BeTi8Sn7F48 in Fm-3m, No. 225 was studied in PBE0, where its enthalpy of formation equals -3.11 eV per atom.